DFT-r2SCAN run on rhombohedral YTaSi₂ [R-3m] finished: volume = 20 A^3/atom
DFT-r2SCAN run on Hf2Al5Ge [P4/mmm] finished: volume = 17 A^3/atom
DFT-r2SCAN run on ZrTi2Ga5 [I4/mmm] finished: volume = 16 A^3/atom
r2SCAN+rVV10 run on arsenopyrite-type RuSbTe [P2₁/c] finished: volume = 22 A^3/atom
DFT-r2SCAN run on cubic Ba₁₆Zn₈OsW₇O₄₈ [Fm-3m] finished: volume = 13 A^3/atom
r2SCAN+rVV10 run on TiIrSn [F-43m] finished: volume = 19 A^3/atom
r2SCAN+rVV10 run on orthorhombic TiGeO₄ [Cmmm] finished: volume = 10 A^3/atom
DFT-r2SCAN run on orthorhombic Er₂Ir₂In [Immm] finished: volume = 21 A^3/atom